DFT results

With DFT (r2SCAN), we obtain for monoclinic yttrium scandium hafnium nitride (Y$_2$ScHfN$_4$) (No. 10) an electrons per atom (filled shells, N 2p) of 4.2 and a band centre from the Fermi level (filled shells, N 2p) of -4.08 eV.
With r²SCAN+rVV10, we obtain for KAgTiSe3 (P21/m) an electrons per atom (filled shells, Se 4p) of 4.7 and a band centre from the valence band top (filled shells, Se 4p) of -2.77 eV.